Simulation summary

## Pca2_1 ZrO2 (111) slab in vacuum (2 cation layers), [001] polar axis, 1×2 in-plane cell, O²⁻ excess on the positive side and deficit on the negative side of 1 each per 92 Å² cell, sides defined by the as-cut polarization
r2SCAN on r2SCAN+rVV10 geometries results
remark: not checked against measurements; the film left that phase as it relaxed, and what it became depends on the search
surface excess energy per unit area relative to the parent crystal, averaged over both sides: 1.094 J m-2
relative energy ΔE referenced to monoclinic P21/c bulk: 830.9 meV per cation
ΔE per added surface charge pair vs. the bare slab (ΔE < 0 is favorable): -1.558 eV
E_vac(P+ face) − E_vac(P− face): 0.04 eV